Calculated properties

crystal & method & remark & result & experimental value \\
\hline
film of Pnma NiGe (001) on P4/nmm SnO (001) & r2SCAN+rVV10 with HSE06 band edges & this method failed a lab check: a barrier's change between two metals on one substrate & electron barrier height -0.26 eV; hole barrier height 0.50 eV & - \\
W (110) in contact with orthorhombic perovskite-type LaScO3 (001) & r2SCAN+rVV10 with HSE06 band edges & - & electron barrier height 1.77 eV & - \\
Sc5Pb3/AlGaN2 (0001) & r2SCAN with HSE06 band edges & this method failed its lab check & electron barrier height 1.92 eV; hole barrier height 2.26 eV & - \\
film of P42/mnm RuO2 (100) on F-43m AlSb (110) & r2SCAN+rVV10 with HSE06 band edges & this method failed a lab check: a barrier's change between two metals on one substrate & electron barrier height 0.97 eV; hole barrier height 0.58 eV & - \\
TiGa3/BAs (001) & r2SCAN with HSE06 band edges & this method failed its lab check & electron barrier height 1.14 eV; hole barrier height 0.62 eV & - \\
CuGa2 on BeTe(001) & r2SCAN with HSE06 band edges & this method failed its lab check & electron barrier height 1.63 eV; hole barrier height 0.78 eV & - \\
Fm-3m Rh(100) on P4/nmm BaHfN2(001) & r2SCAN+rVV10 with HSE06 band edges & this method failed a lab check: a barrier's change between two metals on one substrate & electron barrier height 1.21 eV; hole barrier height 0.93 eV & - \\
VPt2/4H-SiC (000-1) & r2SCAN with HSE06 band edges & this method failed its lab check & electron barrier height 0.93 eV; hole barrier height 2.20 eV & - \\
Pd/diamond (111) & r2SCAN with HSE06 band edges & this method failed its lab check & electron barrier height 4.08 eV; hole barrier height 1.22 eV & Pd on C (diamond): Schottky barrier for holes = -0.27 eV (hydrogen-terminated surface) \\
film of Fm-3m Ag (111) on P-43m Cu3VS4 (110) & r2SCAN+rVV10 with HSE06 band edges & this method failed a lab check: a barrier's change between two metals on one substrate & electron barrier height 1.01 eV; hole barrier height 0.99 eV & - \\
film of Cmcm ZrSi (010) on C2/c SrGeO3 (11-1) & r2SCAN+rVV10 with HSE06 band edges & this method failed a lab check: a barrier's change between two metals on one substrate & electron barrier height 1.58 eV; hole barrier height 3.69 eV & - \\
V (110) in contact with rhombohedral oxyfluoride-type YOF (0001) & r2SCAN+rVV10 with HSE06 band edges & - & electron barrier height 2.35 eV & - \\
TiN (001) in contact with Sr-ended orthorhombic perovskite-type SrZrO3 (101) & r2SCAN+rVV10 with HSE06 band edges & - & electron barrier height 0.49 eV & - \\
film of P21/m ZrTe3 (001) on P-3m1 SnS2 (0001) & r2SCAN+rVV10 with HSE06 band edges & this method failed a lab check: a barrier's change between two metals on one substrate & electron barrier height 0.28 eV; hole barrier height 2.00 eV & - \\
Fm-3m La(111) on P21/c ZrO2(110) & r2SCAN+rVV10 with HSE06 band edges & this method failed a lab check: a barrier's change between two metals on one substrate & electron barrier height 0.52 eV; hole barrier height 4.68 eV & - \\
ScGa/4H-SiC (000-1) & r2SCAN with HSE06 band edges & this method failed its lab check & electron barrier height 1.27 eV; hole barrier height 1.87 eV & - \\
CoSi2 on Si(110), with segregated Sc & r2SCAN with HSE06 band edges & this method failed its lab check & electron barrier height 0.44 eV; hole barrier height 0.68 eV & - \\
film of I4/mmm NbPd3 (001) on Cmc21 Sr2Nb2O7 (010) & r2SCAN+rVV10 with HSE06 band edges & this method failed a lab check: a barrier's change between two metals on one substrate & electron barrier height -0.07 eV; hole barrier height 4.12 eV & - \\
film of Pmmn RuB2 (110) on P4/nmm AgLaOS (001) & r2SCAN+rVV10 with HSE06 band edges & this method failed a lab check: a barrier's change between two metals on one substrate & electron barrier height 2.03 eV; hole barrier height 0.36 eV & - \\
film of R32 Ni3Se2 (10-11) on Fm-3m GeTe (100) & r2SCAN+rVV10 with HSE06 band edges & this method failed a lab check: a barrier's change between two metals on one substrate & electron barrier height 0.11 eV; hole barrier height 0.17 eV & - \\
film of Fm-3m Pt (100) on Pbcn MgTe2O5 (110) & r2SCAN+rVV10 with HSE06 band edges & this method failed a lab check: a barrier's change between two metals on one substrate & electron barrier height 2.64 eV; hole barrier height 0.63 eV & - \\
film of P-3m1 Sb2Te (0001) on R3m InGaZnO4 (11-20) & r2SCAN+rVV10 with HSE06 band edges & this method failed a lab check: a barrier's change between two metals on one substrate & electron barrier height 0.70 eV; hole barrier height 2.28 eV & - \\
AuSn/ZnO (10-10) & r2SCAN with HSE06 band edges & this method failed its lab check & electron barrier height -0.11 eV; hole barrier height 2.61 eV & - \\
Ir(111) on Ca-ended CaSnO3(010) (orthorhombic perovskite structure) & r2SCAN+rVV10 with HSE06 band edges & - & electron barrier height 0.88 eV & - \\